{"formula": "MnRhSi", "sg": "P-62m", "xc": "DFT (r2SCAN)", "manganese 3d occupation number per atom": 5.6, "normalized first moment of the occupied Mn 3d projected density of states about E_F [eV]": -3.12, "rhodium 4d occupation number per atom": 8.4, "normalized first moment of the occupied Rh 4d projected density of states about E_F [eV]": -3.32, "silicon 3p occupation number per atom": 3.1, "normalized first moment of the occupied Si 3p projected density of states about E_F [eV]": -4.18}
{"formula": "Mg3MnSe4", "sg": "P2/c", "xc": "DFT (r2SCAN)", "manganese 3d occupation number per atom": 5.3, "occupied Mn 3d band center relative to the valence band maximum [eV]": -2.90, "selenium 4p occupation number per atom": 5.4, "occupied Se 4p band center relative to the valence band maximum [eV]": -2.67}